We ran DFT (PBE) on monoclinic Ga<sub>2</sub>Sc<sub>2</sub>SiO<sub>8</sub> in #12 and found that its density is 4.136 g/cm³, its mean distance to the nearest neighbour is 1.860 Å, its lattice constant a is 12.89 Å, its lattice constant b is 3.074 Å, its lattice constant c is 9.655 Å and its β of the conventional cell is 126.0 °. When KAlTi2O6 in Pmm2 is calculated with DFT (PBEsol), the density is 3.207 g/cm³, the mean distance to the nearest neighbour is 1.858 Å, the lattice constant a is 3.715 Å, the lattice constant b is 7.816 Å and the mean distance from the Al site to its 12 nearest neighbours is 2.695 Å. When cubic AgNiAu<sub>2</sub> in #216 is calculated with DFT (PBE), the density is 14.30 g/cm³, the mean distance to the nearest neighbour is 2.765 Å, the lattice constant a is 6.385 Å and the mean distance from the Au site to its 8 nearest neighbours is 2.765 Å. When tetragonal Ir<sub>2</sub>AgNi in #99 is calculated with DFT (PBE), the density is 15.87 g/cm³, the mean distance to the nearest neighbour is 2.643 Å, the lattice constant a is 2.746 Å, the lattice constant c is 7.643 Å and the mean distance from the Ir site to its 12 nearest neighbours is 2.722 Å. When Re2Mo2S7Se in P3m1 is calculated with PBE+D3(BJ), the density is 6.936 g/cm³, the mean distance to the nearest neighbour is 2.405 Å, the lattice constant a is 3.164 Å, the lattice constant c is 23.97 Å and the mean distance from the Re site to its 6 nearest neighbours is 2.397 Å. When orthorhombic ScB<sub>7</sub>N<sub>8</sub> in #35 is calculated with rev-vdW-DF2, the density is 2.687 g/cm³, the mean distance to the nearest neighbour is 1.487 Å, the lattice constant a is 5.333 Å, the lattice constant b is 11.85 Å, the lattice constant c is 4.550 Å and the mean distance from the Sc site to its 3 nearest neighbours is 1.857 Å. We ran DFT (PBE) on chalcopyrite LiInTe2 in I-42d and found that its density is 4.611 g/cm³, its mean distance to the nearest neighbour is 2.792 Å, its lattice constant a is 6.521 Å, its lattice constant c is 12.77 Å and its mean distance from the In site to its 4 nearest neighbours is 2.829 Å. Measurements on LiInTe2 (I-42d) find a density of 4.87 g/cm³ (tetragonal) and a = 6.419, c = 12.486 Å (tetragonal). We ran DFT (PBEsol) on cubic perovskite SnSrO<sub>3</sub> and found that its density is 6.332 g/cm³, its mean distance to the nearest neighbour is 2.196 Å, its lattice constant a is 4.055 Å and its mean distance from the Sr site to its 12 nearest neighbours is 2.868 Å. When SnSrO3 (perovskite, Pnma) is measured, the density is 6.434 g/cm³ (from unit-cell volume). When CuInSb in I4mm is calculated with rev-vdW-DF2, the density is 7.623 g/cm³, the mean distance to the nearest neighbour is 2.860 Å, the lattice constant a is 3.207 Å, the lattice constant c is 12.72 Å and the mean distance from the Sb site to its 13 nearest neighbours is 3.243 Å. We ran DFT (PBEsol) on orthorhombic NbTi<sub>2</sub>CN<sub>2</sub> in #44 and found that its density is 6.378 g/cm³, its mean distance to the nearest neighbour is 2.114 Å, its lattice constant a is 3.039 Å, its lattice constant b is 4.285 Å, its lattice constant c is 9.145 Å and its mean distance from the Nb site to its 6 nearest neighbours is 2.173 Å. When hexagonal NiIrRu<sub>2</sub> in #187 is calculated with DFT (PBEsol), the density is 14.54 g/cm³, the mean distance to the nearest neighbour is 2.570 Å, the lattice constant a is 2.675 Å, the lattice constant c is 8.347 Å and the mean distance from the Ir site to its 12 nearest neighbours is 2.662 Å. We ran DFT (PBEsol) on rhombohedral Pb<sub>6</sub>Sn<sub>3</sub>Si in #160 and found that its density is 7.329 g/cm³, its mean distance to the nearest neighbour is 2.843 Å, its lattice constant a is 4.672 Å, its lattice constant c is 58.53 Å and its mean distance from the Pb site to its 4 nearest neighbours is 2.919 Å. When rhombohedral Co<sub>2</sub>La<sub>3</sub> in #148 is calculated with r2SCAN meta-GGA, the density is 7.103 g/cm³, the mean distance to the nearest neighbour is 2.662 Å, the lattice constant a is 8.966 Å, the lattice constant c is 16.16 Å and the mean distance from the Co site to its 9 nearest neighbours is 2.996 Å. We ran DFT (PBEsol) on tetragonal PtCuCoTi in #99 and found that its density is 11.69 g/cm³, its mean distance to the nearest neighbour is 2.499 Å, its lattice constant a is 3.097 Å, its lattice constant c is 5.412 Å and its mean distance from the Pt site to its 13 nearest neighbours is 2.745 Å. When orthorhombic Zn<sub>3</sub>Te<sub>2</sub>S in #36 is calculated with r2SCAN meta-GGA, the density is 5.295 g/cm³, the mean distance to the nearest neighbour is 2.447 Å, the lattice constant a is 12.45 Å, the lattice constant b is 7.158 Å, the lattice constant c is 6.808 Å and the mean distance from the Te site to its 4 nearest neighbours is 2.644 Å. We ran DFT (PBEsol) on rhombohedral K<sub>2</sub>Br<sub>3</sub> in #167 and found that its density is 3.050 g/cm³, its mean distance to the nearest neighbour is 3.191 Å, its lattice constant a is 8.697 Å and its mean distance from the K site to its 6 nearest neighbours is 3.202 Å.